Task: estimate the HISS result for a Si dangling bond (backed by two Si and one Ge, a centre of the Pb family) with N in place of the Si near the interface of SiO2 on Si0.5Ge0.5(001) pseudomorphic to Si (0.9 Å from interface 1 on the Si0.5Ge0.5 side) (remark: one site in one model; shallow levels aren't counted).
Answer: thermodynamically stable charge state for all Fermi levels in the Si0.5Ge0.5 gap 0.00 e

Q: What does RPBE ΔSCF on r2SCAN+rVV10 geometries give for a C atom (bonded to 2 H, N and C; one of 2 alike) of intact adsorbed HNEt2 on bare Rh(111) (coverage 1.01 per nm²) (remark: its lab check passed, but had no case like this)?
A: The C 1s BE (vs. E_F, one-point calibration to experiment) is 285.54 eV.

Q: What does r2SCAN+rVV10 give for the reaction Ge-S + H2 → Ge-H + H-S of one molecule with one Ge-S bond in GeS2 glass (one representative site, d(Ge–S) = 2.22 Å, ∠Ge–S–Ge = 106°, attacked Ge bound to 4 S, leaving S to 2 Ge) (remark: this method missed its lab check on reaction energies; a learned potential made the glass)?
A: The energy of reaction from the separated gas molecule and glass, negative when energetically favored is 0.41 eV.

Task: estimate the ωB97M-V//r2SCAN+rVV10 result for the etch step (*O)3Si(OH) + HF(g) + H2O(g) → (*O)2SiF(OH) + *OH + H2O(g) (HF breaking the Si-O back bond, with H2O as the proton's relay) on amorphous SiO2 with an OH coverage of 4.1 nm⁻² (Si site with initial Si–O bond lengths of 1.60, 1.63, 1.64 and 1.64 Å, cell area 1.45 nm²) (remark: r2SCAN+rVV10 missed its lab check on barriers; a higher saddle may lie on the way; one patch of a glass that a learned potential made; one site of one small amorphous model; the surface is metastable, as it has a lower form).
Answer: E_a from the adsorbed state 1.00 eV, E_TS relative to the separated reactants -0.22 eV and transition-state energy relative to the adsorbed products 0.42 eV

Task: estimate the r2SCAN-D4//rev-vdW-DF2 result for solid Ga(iPr-guan)3 (molecular crystal, space group P-1, 2 formula units per primitive cell, hypothetical packing copied from the In analogue) (remark: the same calculation in rev-vdW-DF2 missed its lab check on differences between like compounds; melting and decomposition are ignored; this method overstates metal-organics' vapor pressures, on average over tenfold).
Answer: log10(p_vap/Pa) at 25 °C -5.0, log10(p_vap/Pa) at 175 °C 2.5, log10(p_vap/Pa) at 225 °C 4.0, log10(p_vap/Pa) at 275 °C 5.2 and T_sub at a vapor pressure of 1 Torr 437 K

Task: estimate the r²SCAN result for an O atom (bonded to 1 Ga and 3 Zn; 2.71 Å from the defect) at interstitial H (charge -1; as H on metal; nearest metals Zn at 1.7 Å, Zn at 1.8 Å, Zn at 2.9 Å, Zn at 3.0 Å and Ga at 3.1 Å) in amorphous gallium zinc oxide with an atomic Ga:Zn ratio of 1:5 (remark: such values missed their lab check; a learned potential made the glass; usually not the lowest form at this charge).
Answer: oxygen-17 quadrupolar coupling C_Q 3.26 MHz and η_Q 0.87

Q: What does r2SCAN+rVV10 give for wurtzite GaN with Li on 8.33% of the cation sites and Ta on 8.33% of the cation sites (stress-free, one quasi-random Ga40Li4Ta4N48 cell, lowest unconstrained path found for polarization reversal in 48 formula units) (remark: not checked against measurements)?
A: The ferroelectric switching barrier is 83.2 meV per formula unit.

Task: estimate the RPBE//rev-vdW-DF2 result for CH3CH2I* → C2H5* + I* on Ru(0001) precovered with 9.8 CO/nm² (surface cell area 1.02 nm²) (remark: not checked against measurements).
Answer: Δ_rE for separately adsorbed species 0.04 eV

Task: estimate the GGA-PBEsol result for In diffusion in bulk bcc Mo (remark: the same calculation in r2SCAN missed its lab check).
Answer: substitutional indium energy relative to the most stable indium state there 0.00 eV and energy of the In_Mo–V_Mo pair relative to the most stable In state there 2.42 eV

Q: What does r2SCAN+rVV10 give for polar orthorhombic Hf0.5Zr0.5O2 (space group 29) with cation-site Sr at 3.12% and compensating O vacancies on 1.56% of the O sublattice ((001) film, +3% biaxial strain, one Zr16Hf15SrO63 SQS, lowest-barrier unconstrained switching path found, 32 f.u.)?
A: The transition-state cell volume normalised by the number of cation sites is 35.37 Å³ and the calculated energy band gap (at the transition state) is 3.93 eV.

Q: What does PBEsol on HSE06 geometries give for Ca on Ga's site next to Mg on Ga's site in wurtzite GaN in P63mc (charge -1, spin 1/2, about Cs symmetry, nucleus: N with 4 Ga at 1.93 to 1.97 Å, 2.9 Å from the atom with the most spin, mean of 2 alike)?
A: The isotropic part of the nitrogen-14 hyperfine tensor is 2.43 MHz, the ¹⁴N dipolar HFCC A_dip (A∥ = A_iso + 2A_dip) is 3.09 MHz, the ¹⁴N NQCC is 0.29 MHz and the N↑ − N↓ in the atom's Voronoi cell is 0.058 electrons.

Task: estimate the HSE result for a P-on-Si substitution in zircon (ZrSiO4) (charge 0, spin 1/2, about Cs symmetry, nucleus: O with 1 P at 1.52 Å and 2 Zr at 2.28 to 2.31 Å, 2.28 Å from the atom with the most spin) (remark: this charge is never the stable one).
Answer: integrated p spin density inside the atomic PAW sphere -0.002 electrons

Task: estimate the B3LYP-D4/C-PCM result for OH⁻ attack on a TaO(OH)2-OTaO(OH)2 cluster representing Ta2O5 with Ta–O bond rupture in aqueous medium (2 additional explicit water molecules, 1 M etchant, hydrolysis) (remark: this method missed its lab check; rough, as its top isn't a saddle; the metal has fewer neighbors than in many solids, so may react far more easily than its film; the metal may hold too few waters; ωB97M-V's barriers on metals are below measured ones; forms with a further bridge, which can be much lower, were left out).
Answer: ΔG at 25 °C from the lower to the upper of the two points defining the ωB97M-V barrier 40.8 kJ/mol

Q: What does HSE06 ΔSCF on r2SCAN+rVV10 geometries give for a surface Ge atom (bonded to Si and 2 Ge, and to Mo of the adsorbate; 0.5 Å below the adsorbate-free surface's top heavy atom) beside intact adsorbed MoO2Cl2 on Si0.5Ge0.5(100)-p(2×2) (clean, asymmetric-dimer model) (coverage 0.82 × 10¹⁴ cm⁻²) (remark: its lab check passed, but had no case like this; one random arrangement of the alloy; a 3p hole stands in for the 3d one; at best metastable, as a reacted form is lower)?
A: The BE(Ge 3d5/2) relative to E_vac of the surface prior to adsorption (single-line experimental calibration) is 34.01 eV and the XPS chemical shift of Ge 3d5/2 from the substrate component is 0.07 eV.

Task: estimate the PBEsol on HSE06 geometries result for the Mg-Mg pair (Mg_Si–Mg_Si) in 4H-SiC (4H polytype, charge +1, spin 5/2, on the hexagonal site of Si and the quasi-cubic site of Si, about Cs symmetry, nucleus: Mg with 4 C at 2.08 to 2.13 Å, part of the defect, 2.08 Å from the atom with the most spin, mean of 2 alike) (remark: not a gapped ground state in this method).
Answer: ²⁵Mg quadrupolar coupling constant C_Q -4.33 MHz and N↑ − N↓ in the atom's Voronoi cell 0.121 electrons

Task: estimate the LAK on r2SCAN geometries result for a Ga atom (bonded to 5 O; to 4 O without the defect; 2.72 Å from the defect) at interstitial H (charge +1; as a hydroxyl; nearest metals Ga at 2.4 Å, Ga at 2.7 Å, Ga at 2.7 Å, Ga at 3.4 Å and In at 3.5 Å) in In-Ga-Zn oxide (amorphous, 2:3:1 metal atomic ratio) (remark: such values missed their lab check; a learned potential made the glass).
Answer: ⁷¹Ga quadrupole coupling C_Q (eQV_zz/h) 24.7 MHz